First-principles data

At the GGA-PBEsol level, ordered KPbAs0.5Sb0.5(11-20) surface [P3m1, trigonal] (4.4 Å film) shows a surface energy per unit area of 0.31 J m⁻². At the r2SCAN+SOC level, the (10-11) surface of Ru4Ir [R-3m] (9.2 Å film) (remark: doubtful: it includes the strain energy of another functional's geometry) shows a surface energy per unit area of 3.18 J m⁻². At the MS-B86bl level, RhCoAl2(110) surface [Fm-3m, cubic] (8.2 Å film) (remark: doubtful: it includes the strain energy of another functional's geometry) shows a surface energy per unit area of 2.21 J m⁻². According to PET-OMAD-S (machine-learned potential), Y2PdCuAl4(010) surface [Amm2, orthorhombic] (8.5 Å film) has a surface energy per unit area of 1.45 J m⁻².